At the r²SCAN+rVV10 level, WMoS2Te2 (P-6m2) (remark: doubtful) shows a C<sub>44</sub> of 18.10 GPa and a Poisson's ratio ν<sub>H</sub> in the Hill approximation of 0.266.

At the SevenNet-l3i5 (machine-learned potential) level, VTaNbC<sub>3</sub> (I4mm) shows a C<sub>44</sub> of 111.0 GPa, a Poisson's ratio ν<sub>H</sub> in the Hill approximation of 0.291, a longitudinal wave speed c<sub>L</sub> in a polycrystal of 7.747 km s⁻¹, a polycrystalline transverse sound velocity of 4.206 km s⁻¹ and a Debye characteristic temperature from elastic data of 633.4 K.

According to PET-OMat-S (machine-learned potential), PtIr<sub>3</sub>Sn<sub>4</sub> (R3) has a C<sub>44</sub> of 39.77 GPa.

At the SevenNet-0 (machine-learned potential) level, Al<sub>6</sub>P<sub>5</sub>As (R3) shows a C<sub>44</sub> of 29.88 GPa.

According to PET-OMat-S (machine-learned potential), Ir<sub>2</sub>Ni<sub>2</sub>GeSi (P3m1) has a C<sub>44</sub> of 26.03 GPa.

At the MACE-MPA-0 (machine-learned potential) level, RuNbN2 (R-3m) shows a C<sub>44</sub> of 76.94 GPa, a Poisson's ratio ν<sub>H</sub> in the Hill approximation of 0.432, a longitudinal wave speed c<sub>L</sub> in a polycrystal of 6.070 km s⁻¹, a polycrystalline transverse sound velocity of 2.102 km s⁻¹ and a Debye characteristic temperature from elastic data of 325.7 K.

At the DFT-PBEsol level, ordered InP<sub>0.5</sub>Sb<sub>0.5</sub> (P-4m2) (remark: doubtful) shows a C<sub>44</sub> of 30.49 GPa, a Poisson's ratio ν<sub>H</sub> in the Hill approximation of 0.311, a hardness (Vickers, empirical estimate) of 3.420 GPa, a longitudinal wave speed c<sub>L</sub> in a polycrystal of 3.934 km s⁻¹, a polycrystalline transverse sound velocity of 2.062 km s⁻¹ and a Debye characteristic temperature from elastic data of 221.5 K.

According to DFT-PBE, Hg2SeTe (P-4m2) (on the lattice of Cd2SeTe) (remark: doubtful) has a C<sub>44</sub> of 14.49 GPa, a Poisson's ratio ν<sub>H</sub> in the Hill approximation of 0.385, a longitudinal wave speed c<sub>L</sub> in a polycrystal of 2.726 km s⁻¹, a polycrystalline transverse sound velocity of 1.180 km s⁻¹ and a Debye characteristic temperature from elastic data of 123.7 K.

According to DFT-PBEsol, Na3As (P63/mmc) (on the lattice of Na3Sb) has a C<sub>44</sub> of 6.38 GPa, a Poisson's ratio ν<sub>H</sub> in the Hill approximation of 0.276, a longitudinal wave speed c<sub>L</sub> in a polycrystal of 3.088 km s⁻¹, a polycrystalline transverse sound velocity of 1.718 km s⁻¹ and a Debye characteristic temperature from elastic data of 185.5 K.

At the PET-MAD-S 1.6 (machine-learned potential) level, Mg<sub>6</sub>SSe<sub>5</sub> (P3m1) shows a C<sub>44</sub> of 15.63 GPa, a Poisson's ratio ν<sub>H</sub> in the Hill approximation of 0.340, a longitudinal wave speed c<sub>L</sub> in a polycrystal of 4.839 km s⁻¹, a polycrystalline transverse sound velocity of 2.382 km s⁻¹ and a Debye characteristic temperature from elastic data of 269.7 K.

At the PET-MAD-S 1.6 (machine-learned potential) level, In5Sb4As (R3m) shows a C<sub>44</sub> of 19.09 GPa.

According to PET-OMat-S (machine-learned potential), LaCu<sub>2</sub>Si (R-3m) has a C<sub>44</sub> of 29.01 GPa, a Poisson's ratio ν<sub>H</sub> in the Hill approximation of 0.311, a longitudinal wave speed c<sub>L</sub> in a polycrystal of 4.519 km s⁻¹, a polycrystalline transverse sound velocity of 2.367 km s⁻¹ and a Debye characteristic temperature from elastic data of 297.6 K.